DFT results

| Crystal | Space group | Case | Theory | Result |
|---|---|---|---|---|
| Ta4Nb5 | P-3m1, #164 | - | WC | density of states within about 0.2 eV of the Fermi level 1.381 states/eV per atom |
| neptunium monophosphide | Fm-3m, #225 | - | HSE | net moment 1.85 μB/atom |
| Pd3Co2In2 | C2/m, #12 | +1.5% biaxial strain in the (100) plane | r²SCAN | theoretical band gap 0.00 eV |
| Pb2CdSSe2 | I4mm, #107 | +1.6% biaxial strain in the (001) plane | DFT-LDA | density of states within about 0.2 eV of the Fermi level 0.086 states/eV per atom |